Within r²SCAN+rVV10//rev-vdW-DF2, an adlayer of Cp on Mo(111) (1.2 nm² cell) (remark: not checked against measurements) is found to have a mean formation energy per adsorbate (0.8 per nm², against CH4(g) and H2(g)) of 4.15 eV, a mean formation energy per adsorbate (1.7 per nm², against CH4(g) and H2(g)) of 4.34 eV, a mean formation energy per adsorbate (2.5 per nm², against CH4(g) and H2(g)) of 4.44 eV, a mean formation energy per adsorbate (3.3 per nm², against CH4(g) and H2(g)) of 4.56 eV and a mean formation energy per adsorbate (4.2 per nm², against CH4(g) and H2(g)) of 5.02 eV.